First-principles data

| Crystal | Symmetry | Case | Method | Result | experimental value |
|---|---|---|---|---|---|
| Nb3Si5C8 | P3m1 | +1.2% strain applied along the [1-100] axis | r2SCAN | a-axis length 3.209 angstrom; cell length c 21.54 angstrom; crystal density 4.486 g cm⁻³; mean nearest-neighbour distance 1.939 angstrom; minimum distance from Si to its nearest neighbors 1.877 angstrom; maximum first-shell Si–neighbour separation r_max 1.956 angstrom | - |
| Cr2W5 | C2/m | biaxial ε∥ = +2.4%, (010) plane | r2SCAN | a-axis length 9.981 angstrom; lattice parameter b 3.042 angstrom; cell length c 7.082 angstrom; crystal density 15.97 g cm⁻³; mean nearest-neighbour distance 2.676 angstrom; minimum distance from W to its nearest neighbors 2.660 angstrom | - |
| Mg2Y3Sn | P-3m1 | biaxial ε∥ = +2.4%, (0001) plane | r2SCAN | a-axis length 5.448 angstrom; cell length c 6.500 angstrom; crystal density 4.314 g cm⁻³; mean nearest-neighbour distance 3.187 angstrom; minimum distance from Y to its nearest neighbors 3.156 angstrom; maximum first-shell Y–neighbour separation r_max 3.853 angstrom | - |
| L12 Pd3Sn | Pm-3m | -1.5% biaxial strain in the (111) plane | r2SCAN | a-axis length 3.986 angstrom; crystal density 11.49 g cm⁻³; mean nearest-neighbour distance 2.791 angstrom; minimum distance from Sn to its nearest neighbors 2.791 angstrom; maximum first-shell Sn–neighbour separation r_max 2.845 angstrom; (111) out-of-plane strain 1.329 % | unstrained Pd3Sn (cubic (fcc), Pm-3m): a = 3.97 Å |
| Ag5Pd3Al | Imm2 | biaxial ε∥ = +1.2%, (010) plane | r2SCAN | a-axis length 3.926 angstrom; lattice parameter b 8.624 angstrom; cell length c 8.648 angstrom; crystal density 10.04 g cm⁻³; mean nearest-neighbour distance 2.742 angstrom; minimum distance from Al to its nearest neighbors 2.669 angstrom | - |
| WIr5 | Amm2 | biaxial ε∥ = +2.4%, (100) plane | r2SCAN | a-axis length 4.329 angstrom; lattice parameter b 2.824 angstrom; cell length c 14.69 angstrom; crystal density 21.16 g cm⁻³; mean nearest-neighbour distance 2.704 angstrom; minimum distance from W to its nearest neighbors 2.703 angstrom | - |
| SrMg2Hg6 | Immm | biaxial ε∥ = +3.6%, (001) plane | r2SCAN | a-axis length 4.012 angstrom; lattice parameter b 8.616 angstrom; cell length c 13.53 angstrom; crystal density 9.513 g cm⁻³; mean nearest-neighbour distance 2.939 angstrom; minimum distance from Hg to its nearest neighbors 2.851 angstrom | - |
| MgCuZn2O4 | I-42m | pressure: 6 GPa | r2SCAN | a-axis length 4.409 angstrom; cell length c 9.314 angstrom; crystal density 5.184 g cm⁻³; mean nearest-neighbour distance 1.943 angstrom; minimum distance from Cu to its nearest neighbors 1.954 angstrom; maximum first-shell Cu–neighbour separation r_max 1.954 angstrom | - |
| InAlS2Se | Cmc21 | biaxial ε∥ = -1.5%, (010) plane | HSE06+D3 | a-axis length 3.781 angstrom; lattice parameter b 20.14 angstrom; cell length c 6.091 angstrom; crystal density 4.079 g cm⁻³; mean nearest-neighbour distance 2.319 angstrom; minimum distance from Al to its nearest neighbors 2.202 angstrom | - |
| HfTa2Pt2S10 | C2/m | - | r2SCAN+D3(BJ) | a-axis length 13.05 angstrom; lattice parameter b 3.479 angstrom; cell length c 13.26 angstrom; crystal density 6.913 g cm⁻³; mean nearest-neighbour distance 2.411 angstrom; conventional unit cell angle β 93.18 degrees | - |
| C9H6FeO8 | P-1 | at 1.5 GPa | r2SCAN+D3(BJ) | a-axis length 6.055 angstrom; cell length c 10.04 angstrom; crystal density 1.994 g cm⁻³; mean nearest-neighbour distance 1.173 angstrom; minimum distance from C to its nearest neighbors 1.082 angstrom; maximum first-shell C–neighbour separation r_max 1.341 angstrom | - |
| Ti2Nb3Ru5 | P4/mmm | pressure: 5 GPa | r2SCAN | a-axis length 3.061 angstrom; cell length c 15.90 angstrom; crystal density 9.806 g cm⁻³; mean nearest-neighbour distance 2.666 angstrom; minimum distance from Ti to its nearest neighbors 2.627 angstrom; maximum first-shell Ti–neighbour separation r_max 2.633 angstrom | - |
| Cd2InVAs4 | I-4 | biaxial ε∥ = +0.75%, (001) plane | r2SCAN | a-axis length 6.076 angstrom; cell length c 11.46 angstrom; crystal density 5.419 g cm⁻³; mean nearest-neighbour distance 2.471 angstrom; minimum distance from Cd to its nearest neighbors 2.665 angstrom; maximum first-shell Cd–neighbour separation r_max 2.689 angstrom | - |
| Cd3Zn2Te5 | I-4m2 | - | PBEsol | a-axis length 4.459 angstrom; cell length c 31.79 angstrom; crystal density 5.811 g cm⁻³; mean nearest-neighbour distance 2.710 angstrom | - |
| cubic perovskite BaNbO3 | Pm-3m | biaxial ε∥ = +1%, (111) plane | r2SCAN | a-axis length 4.115 angstrom; crystal density 6.630 g cm⁻³; mean nearest-neighbour distance 2.225 angstrom; minimum distance from Nb to its nearest neighbors 2.058 angstrom; maximum first-shell Nb–neighbour separation r_max 2.058 angstrom; (111) out-of-plane strain -0.849 % | unstrained BaNbO3 (perovskite, Pm-3m): a = 4.093 Å (second of two samples, powder diffraction) |
| TaMoAuAl5 | Pmm2 | - | r2SCAN | a-axis length 3.723 angstrom; lattice parameter b 3.810 angstrom; cell length c 8.755 angstrom; crystal density 8.140 g cm⁻³; mean nearest-neighbour distance 2.668 angstrom; minimum distance from Al to its nearest neighbors 2.664 angstrom | - |